DFT results

- Si at the symmetric [1$\bar{2}$10] tilt grain boundary with (10$\bar{1}$2) boundary plane in hcp Ru, one Ru atom replaced by solute per 0.69 nm² of GB, 1.3 Å from the boundary plane: r2SCAN (remark: this method missed its lab check) E$_{seg}$ vs. substitutional solute in bulk Ru (E$_{seg}$ < 0: segregation favored) -0.20 eV
- F at the Ru(0001)/TiN(111) coincidence interface with Ti-terminated TiN, lowest-energy interstitial site, 1 solute per 1.01 nm², 16:13 surface-cell coincidence, twist 13.9°, TiN strain 0.3% and 0.3%: r2SCAN (remark: not checked against measurements; an idealized interface, with no sites tried inside the TiN) E$_{seg}$ vs. substitutional solute in bulk Ru (E$_{seg}$ < 0: segregation favored) -3.58 eV
- P at the coincidence interface of Ru(0001) with O-terminated α-quartz SiO2(0001), most stable interstitial site, one solute atom per 0.82 nm², matched at 13:4 surface cells, rotated by 13.9°, SiO2 strained by -0.9% and -0.9%: r2SCAN (remark: not checked against measurements; an idealized interface, with no sites tried inside the SiO2) E$_{seg}$ vs. substitutional solute in bulk Ru (E$_{seg}$ < 0: segregation favored) -2.22 eV
- interfacial Co in the Ru(0001)/Ti(0001) coincidence cell, lowest-energy interstitial configuration, solute areal density 1/(1.01 nm²), 16-to-13 surface-cell match at 13.9° rotation, Ti strained 2.2% and 2.2% to fit: r2SCAN (remark: not checked against measurements; an idealized interface, with no sites tried inside the Ti) E$_{seg}$ vs. substitutional solute in bulk Ru (E$_{seg}$ < 0: segregation favored) -0.30 eV
- Al at the coincidence interface of Ru(0001) with Al-terminated α-Al2O3(0001), one solute atom per 0.76 nm², with Al$_2$O$_3$ strained -1.6% and -1.6% to fit a 3:1 surface-cell match at 30° rotation: r2SCAN (remark: not checked against measurements; an idealized interface, with no sites tried inside the Al2O3; the cell's two interfaces act on each other across the thin layer) E$_{seg}$ at the most favorable segregation site, relative to a substitutional site in bulk Ru (negative if bound) -0.67 eV
- P at the coincidence interface of Ru(0001) with β-Si$_3$N$_4$(0001), one solute atom per 1.58 nm², with Si$_3$N$_4$ strained 2.6% and 2.6% to fit a 25:3 surface-cell match at 30° rotation: r2SCAN (remark: not checked against measurements; an idealized interface, with no sites tried inside the Si3N4) E$_{seg}$ at the most favorable segregation site, relative to a substitutional site in bulk Ru (negative if bound) -1.94 eV
- Cu at the Ru(0001)/N-terminated wurtzite AlN(000$\bar{1}$) coincidence interface, most compressed Ru site, solute density 1/0.76 nm⁻², coincidence cell 4:3, twist 30°, ε(AlN) = 0.5%, 0.5%: r2SCAN (remark: not checked against measurements; an idealized interface, with no sites tried inside the AlN) E$_{seg}$ vs. substitutional solute in bulk Ru (E$_{seg}$ < 0: segregation favored) 0.35 eV